Calculated properties

When Ti3FeNi2 intermetallic in No. 123 is calculated with r2SCAN, the first-neighbor distance r(Ti–Ni) is 2.54 Å and the first-neighbor distance r(Ti–Fe) is 2.55 Å.
When lanthanum iridium antimonide (La2Ir3Sb4) in No. 62 is calculated with r2SCAN, the first-neighbor distance r(Ir–Sb) is 2.60 Å, the first-neighbor distance r(La–Ir) is 3.23 Å and the first-neighbor distance r(La–Sb) is 3.29 Å.
We ran r2SCAN+rVV10 on Ba3GaSe4Cl in No. 62 and found that its first-neighbor distance r(Ga–Se) is 2.36 Å and its first-neighbor distance r(Ba–Cl) is 3.11 Å.
When Mg3Rh4Cu intermetallic in No. 47 is calculated with r2SCAN, the first-neighbor distance r(Rh–Cu) is 2.57 Å and the first-neighbor distance r(Mg–Rh) is 2.63 Å.
When BaPt2ZnIn intermetallic in No. 119 is calculated with r2SCAN, the first-neighbor distance r(Pt–In) is 2.69 Å, the first-neighbor distance r(Pt–Zn) is 2.69 Å and the first-neighbor distance r(Ba–Pt) is 3.41 Å.
When La3Ni in P21/m is calculated with r2SCAN, the first-neighbor distance r(La–Ni) is 2.82 Å.
We ran r2SCAN on Mg3Au2Al in Ibam and found that its first-neighbor distance r(Au–Al) is 2.61 Å and its first-neighbor distance r(Mg–Au) is 2.73 Å.
We ran r2SCAN on AgCuPuS3 in P-1 and found that its first-neighbor distance r(Cu–S) is 2.32 Å, its first-neighbor distance r(Ag–S) is 2.50 Å and its first-neighbor distance r(Pu–S) is 2.63 Å.
When Sr2GdCu2GaO7 in No. 46 is calculated with r2SCAN, the first-neighbor distance r(Ga–O) is 1.83 Å, the first-neighbor distance r(Cu–O) is 1.93 Å, the first-neighbor distance r(Gd–O) is 2.40 Å and the first-neighbor distance r(Sr–O) is 2.46 Å.
When Mn6Zn2CN in No. 123 is calculated with r2SCAN, the first-neighbor distance r(Mn–N) is 1.96 Å, the first-neighbor distance r(Mn–C) is 1.97 Å and the first-neighbor distance r(Mn–Zn) is 2.74 Å.
When Hf5RuRh4 intermetallic in No. 123 is calculated with r2SCAN, the first-neighbor distance r(Hf–Ru) is 2.80 Å and the first-neighbor distance r(Hf–Rh) is 2.81 Å.
When Ti2TaMo in F-43m is calculated with r2SCAN, the first-neighbor distance r(Ti–Mo) is 2.80 Å, the first-neighbor distance r(Ti–Ta) is 2.80 Å and the nearest-neighbour Ti–Ti distance is 2.80 Å.
We ran r2SCAN on calcium palladium fluoride (CaPd2F6) in No. 15 and found that its first-neighbor distance r(Pd–F) is 1.95 Å and its first-neighbor distance r(Ca–F) is 2.22 Å.
We ran r2SCAN+U+rVV10 on silver molybdenum chloride (Ag3MoCl7) in No. 8 and found that its first-neighbor distance r(Mo–Cl) is 2.34 Å and its first-neighbor distance r(Ag–Cl) is 2.48 Å.
We ran r2SCAN+U on lithium plutonium oxide (Li7PuO6) in No. 146 and found that its first-neighbor distance r(Li–O) is 1.86 Å and its first-neighbor distance r(Pu–O) is 2.13 Å.
We ran r2SCAN+rVV10 on RbCdCl2F in No. 123 and found that its first-neighbor distance r(Cd–F) is 2.17 Å, its first-neighbor distance r(Cd–Cl) is 2.62 Å and its first-neighbor distance r(Rb–Cl) is 3.40 Å.
When thallium scandium fluoride (Tl2ScF5) in No. 15 is calculated with r2SCAN, the first-neighbor distance r(Sc–F) is 2.00 Å and the first-neighbor distance r(Tl–F) is 2.66 Å.
When NbCuZn intermetallic in No. 107 is calculated with r2SCAN, the first-neighbor distance r(Cu–Zn) is 2.52 Å and the first-neighbor distance r(Nb–Cu) is 2.76 Å.
We ran r2SCAN on SrPdAg4 intermetallic in No. 187 and found that its nearest-neighbour Ag–Ag distance is 2.79 Å, its first-neighbor distance r(Pd–Ag) is 2.80 Å and its first-neighbor distance r(Sr–Ag) is 3.24 Å.
When CaYZn2 intermetallic in No. 123 is calculated with r2SCAN, the first-neighbor distance r(Ca–Zn) is 3.11 Å and the first-neighbor distance r(Y–Zn) is 3.11 Å.
We ran r2SCAN on Mg4NiPd intermetallic in No. 123 and found that its first-neighbor distance r(Mg–Ni) is 2.65 Å and its first-neighbor distance r(Mg–Pd) is 2.71 Å.
We ran r2SCAN on ordered Hf0.75Zr0.25Co in No. 166 and found that its first-neighbor distance r(Hf–Co) is 2.73 Å and its first-neighbor distance r(Zr–Co) is 2.76 Å.
When K5NaCe2(SO4)6 in No. 12 is calculated with r2SCAN+U, the first-neighbor distance r(S–O) is 1.46 Å, the first-neighbor distance r(Na–O) is 2.33 Å, the first-neighbor distance r(Ce–O) is 2.49 Å and the first-neighbor distance r(K–O) is 2.70 Å.
We ran r2SCAN on potassium silver magnesium fluoride (KAg3Mg4F12) in No. 204 and found that its first-neighbor distance r(Mg–F) is 1.98 Å, its first-neighbor distance r(Ag–F) is 2.47 Å and its first-neighbor distance r(K–F) is 2.77 Å.